Calculations on iridium ditelluride (space group No. 12) with r2SCAN, for the best-conducting or the mean polarisation yield a lowest plasmon energy (best-conducting or mean polarization) of 20.26 eV. With r2SCAN+rVV10, for the best-conducting or the mean polarisation, we obtain for Mg2PdIn2 (space group No. 123) a lowest plasmon energy (best-conducting or mean polarization) of 12.25 eV.